tetragonal CaPb<sub>3</sub>Cu<sub>4</sub>As<sub>4</sub>F<sub>4</sub> in I4mm was studied in LDA (remark: doubtful: it includes the strain energy of another functional's geometry), where its formation energy equals -1.12 eV/atom.
Within LDA, a two-dimensional (2D) nanosheet of rhombohedral NbS<sub>2</sub> (niobium disulfide) in R-3m (number of layers: 1) (remark: doubtful: it includes the strain energy of another functional's geometry) is found to have a formation energy of -1.14 eV/atom.
rhombohedral Ge<sub>2</sub>O<sub>3</sub> in R-3 was studied in rev-vdW-DF2, where its formation energy equals -1.61 eV/atom.
Cs2SeTeS in Cc was studied in HSE06, where its formation energy equals -0.85 eV/atom.
Sc4RhPt2Zn in R-3m was studied in r2SCAN, where its formation energy equals -1.06 eV/atom.
Within PBEsol, tetragonal MgZrRh in P4/nmm is found to have a formation energy of -0.52 eV/atom.
Ge13Si in R3 was studied in r2SCAN, where its formation energy equals 0.00 eV/atom.
orthorhombic Zr<sub>5</sub>GaCdIn in Ima2 was studied in r2SCAN, where its formation energy equals -0.34 eV/atom.
monoclinic MgCd<sub>2</sub>Se<sub>3</sub> in C2 was studied in GAM (remark: doubtful: it includes the strain energy of another functional's geometry), where its formation energy equals -0.45 eV/atom.
Within PBEsol, tetragonal Ti<sub>2</sub>VGe<sub>2</sub> in P4/mbm is found to have a formation energy of -0.63 eV/atom.
Within r2SCAN, Sr4SiGeO8 in F222 is found to have a formation energy of -3.01 eV/atom.
Within rev-vdW-DF2, monoclinic TaPtS<sub>2</sub>Se<sub>2</sub> in Cm (remark: doubtful: it includes the strain energy of another functional's geometry) is found to have a formation energy of -0.64 eV/atom.